* PdRhZrSc (F$\bar{4}$3m): r²SCAN mean Bader basin volume (Sc) 10.5 Å³, mean Bader basin volume (Zr) 14.0 Å³, mean Bader basin volume (Rh) 24.0 Å³, mean Bader basin volume (Pd) 22.4 Å³
* Co$_5$LaGe$_3$ (Cmcm): r²SCAN mean Bader basin volume (La) 21.4 Å³, mean Bader basin volume (Co) 12.9 Å³, mean Bader basin volume (Ge) 16.7 Å³
* Sn$_4$AuRh$_3$Ca$_2$ (P$\bar{4}$m2): r²SCAN mean Bader basin volume (Ca) 14.9 Å³, mean Bader basin volume (Rh) 24.5 Å³, mean Bader basin volume (Au) 25.6 Å³, mean Bader basin volume (Sn) 22.7 Å³
* Ag2MgP2S6 (C2/c): r2SCAN+rVV10 mean Bader basin volume (Ag) 21.2 Å³, mean Bader basin volume (Mg) 5.8 Å³, mean Bader basin volume (P) 11.2 Å³, mean Bader basin volume (S) 26.3 Å³
* Bi$_2$RhSc (P4/nmm): r²SCAN mean Bader basin volume (Sc) 12.6 Å³, mean Bader basin volume (Rh) 20.6 Å³, mean Bader basin volume (Bi) 29.5 Å³
* Cu$_4$Pt$_3$ (R$\bar{3}$): r²SCAN mean Bader basin volume (Pt) 17.1 Å³, mean Bader basin volume (Cu) 10.2 Å³
* Sn$_3$LaBa (Cmcm): r²SCAN mean Bader basin volume (Ba) 30.5 Å³, mean Bader basin volume (La) 27.1 Å³, mean Bader basin volume (Sn) 38.8 Å³
* InIr$_5$Ca$_2$B$_2$ (P4/mbm): r²SCAN mean Bader basin volume (Ca) 11.1 Å³, mean Bader basin volume (Ir) 19.4 Å³, mean Bader basin volume (In) 15.0 Å³, mean Bader basin volume (B) 6.7 Å³